{"compound": "Ca3MnO4", "space_group": "Cmmm", "method": "r2SCAN+U", "b-axis electron effective mass [m₀]": 0.63, "effective mass of electrons along the crystallographic a axis [m₀]": 0.98, "c-axis electron effective mass [m₀]": 1.0}